am-InGaZnO4, Zn atom (bonded to 4 O; 2.55 Å from the defect) at an O vacancy (charge +2; the missing O was bonded to 2 In and 2 Zn; nearest metals Zn at 2.2 Å, In at 2.3 Å, In at 2.4 Å, Zn at 2.5 Å and Zn at 3.4 Å) | HSE06 on r²SCAN geometries (remark: such values missed their lab check; a learned potential made the glass) | quadrupole coupling C_Q of ⁶⁷Zn 28.4 MHz